- amorphous InGaZnO4 of low density (4.75 g/cm³), O atom (of a hydroxyl; neighbours Ga at 1.96 Å (which has 4 O), In at 2.20 Å (6 O), In at 2.49 Å (6 O); H at 0.982 Å; 0.98 Å from the defect) at interstitial H (charge +1; as a hydroxyl; nearest metals Zn at 2.4 Å, Ga at 2.5 Å, Ga at 2.6 Å, In at 2.8 Å and In at 3.0 Å), 1 eV broadening, energy scale calibrated to ZnO's measured peak: r²SCAN with a full core hole (remark: not checked against measurements; a learned potential made the glass; includes a lasting rearrangement of the glass) X-ray absorption cross section at the single peak of the oxygen K edge 1.66 Mb